Calculated properties

r²SCAN+rVV10 predicts that hydroxylated wurtzite ZnO(0001), with 5.6 bridging OH per nm², after replacing 1.8 OH per nm² by Cl (1.08 nm² cell) (remark: a rebuilt layer, which a real surface needn't reach; from a provisional projection; the polar slab has an unscreened field) has a mean ICOHP per Cl-Zn bond, added Cl with 2 Zn neighbors of -1.23 eV and an average Cl–Zn ICOBI of added Cl atoms coordinated to 2 Zn of 0.20.